DFT results

subsurface interstitial N under the Rh(100) surface, the most weakly bound atom of an adsorbed layer of 10.4 N atoms/nm² (6 per cell), with the others left on the surface, most stable site 2.15 to 4.3 Å deep by rev-vdW-DF2 => height of N above the clean surface's top atoms -1.90 Å, distance from N to the nearest Rh 1.93 Å, distance from N to the nearest other N of the layer 2.85 Å, Bader charge of N -0.76 e
aqueous [Ba(C<sub>6</sub>H<sub>6</sub>O<sub>7</sub>)(H<sub>2</sub>O)<sub>8</sub>] complex, distorted bicapped square antiprismatic, singlet, ligand bound by 1 alcohol OH and 1 carboxyl O, protonated at carboxyl O and coordinated alcohol O; ligand, in any protonation state: citrate by ωB97M-V/SMD//B3LYP-D4 with no outer waters => intrinsic atomic orbital charge on Ba 1.81 e, intrinsic atomic orbital charge on the citrate ligand -1.68 e, mean intrinsic atomic orbital charge per water ligand -0.02 e, intrinsic atomic orbital charge on the most positive H 0.431 e
α-cristobalite SiO2(101) with 4.9 single silanols per nm², band of the Mo-Cl stretch of Cl bonded to Mo (mixed with the Mo-S stretch of SH bonded to Mo; one mode per cell) at the reacting site after the step O-MoOCl3* + H2S → O-MoOCl2(SH)* + HCl (earlier: MoOCl4 binds at O-H and loses Cl as HCl), 1.6 nm² cell by rev-vdW-DF2 (remark: such values missed their lab check in r2SCAN+rVV10; the product may have lower forms; less sure, as it couples to atoms that were held) => harmonic wavenumber 361 cm-1
reaction Ni(iPr-amd)* → Ni* + iPr-amd* on Ni/Si-terminated NiSi(010) (axes b < a < c), iPr-amd: N,N'-diisopropylacetamidinate by harmonic transition-state theory on optB88-vdW//rev-vdW-DF2 (remark: the same calculation in rev-vdW-DF2 missed its lab check on barriers) => log10 of the forward rate constant in s⁻¹ (200 °C) 3.7, log10 of the forward rate constant in s⁻¹ (300 °C) 5.3, log10 of the forward rate constant in s⁻¹ (400 °C) 6.4, log10 of the backward rate constant in s⁻¹ (300 °C, per site at unit coverages) 4.2
amorphous oxide with a metal composition of In:Ga:Zn = 10:1:1, O atom (bonded to 3 In; to 3 In and 1 Zn without the defect; 2.15 Å from the defect) at an O vacancy with one H 3.6 Å away (charge -1; as H on metal; the missing O was bonded to 3 In and 1 Zn; the metals nearest to the vacant site are In at 1.7 Å, In at 2.0 Å, In at 2.3 Å, In at 3.5 Å and In at 3.9 Å) by r²SCAN (remark: such values missed their lab check; a learned potential made the glass; it may ionize in a larger cell; metals trap two of the electrons, and in HSE06 such forms are almost never as stable as charge +1) => quadrupole coupling C_Q of ¹⁷O 4.83 MHz, field-gradient asymmetry η 0.52
reaction AlH3(N(CH3)3)* → AlH3* + N(CH3)3* on Al-terminated γ-TiAl(110) precovered with 3.7 CH3CH(CH3)O per nm², 1.37 nm² cell by harmonic transition-state theory on RPBE//rev-vdW-DF2 (remark: the layer rearranges into a higher form than its reference, and a lower one may exist; it may split as it lands; the search may have missed a lower arrangement of the layer; the barrier may be far too high, as the top wasn't joined to the reactant; no saddle, as the path falls straight to the products; may be too fast, as any rise to the separated fragments isn't counted; the reactant is unbound in this method, so this means little) => log10 of the forward rate constant in s⁻¹ (200 °C) 9.8, log10 of the forward rate constant in s⁻¹ (300 °C) 10.6, log10 of the forward rate constant in s⁻¹ (400 °C) 11.1
loss of one O atom from adsorbed CCO to the Mo(321) surface, leaving C2* and O*, at an oxygen precoverage of 18.9 atoms per nm², 1.11 nm² cell by r²SCAN+rVV10//rev-vdW-DF2 (remark: not checked against measurements; the surface itself rearranges; the layer rearranges into a lower form than its reference; an adsorbed state may be short-lived; the layer rearranges into a higher form than its reference, and a lower one may exist; the layer has a lower arrangement that the search missed; may include a further rebuilding of the surface) => reaction energy (each species adsorbed separately) 0.88 eV
amorphous In-Ga oxide (In:Ga = 3:1), In atom (bonded to 5 O; 2.92 Å from the defect) at an O vacancy holding two H (charge +2; as one H on metal and a hydroxyl; the missing O was bonded to 3 In and 1 Ga; nearest metals In at 2.1 Å, Ga at 2.2 Å, In at 2.2 Å, In at 2.5 Å and In at 3.4 Å) by r²SCAN (remark: such values missed their lab check, which had only other elements; a learned potential made the glass) => quadrupole coupling C_Q of ¹¹⁵In 200 MHz, field-gradient asymmetry η 0.78